DFT results

Within DFT (PBE), a film with its surfaces parallel to the (110) planes of CuHf2Pt (~9 Å thick, outermost Cu replaced by Zn) is found to have a calculated band gap of 0.00 eV.
Within r2SCAN+D3(BJ), Se substituting for Cl (1-fold site) in ZrCl4 (P-1) (1 in 24) is found to have a substitution energy of 2.93 eV.
Within DFT (PBEsol), the (100) surface of CaMn2Ge2 (I4/mmm) (5.9 Å film) is found to have a surface energy of 1.63 J/m².
Within revPBE, Al3NiPt (Cm) ((11-20) biaxial strain, ε_∥ = -0.5%) is found to have a density of states within about 0.4 eV of the Fermi level of 0.238 states/eV per atom.